PBE0-D3(BJ) predicts that the gas-phase reaction SiF3(acac) → SiF3 + acac (acac: acetylacetonato) has a shortest Si–O bond distance to the departing ligand in the reactant of 1.711 Å, a longest Si-O(leaving ligand) distance in the reactant geometry of 1.876 Å, a total Wiberg-Mayer bond index to the leaving ligand of 1.04, a Q$_{Bader}$(L), L = leaving ligand, reactant geometry of -0.79 e and a vertical electronic dissociation energy (unrelaxed fragments) of 553 kJ mol⁻¹.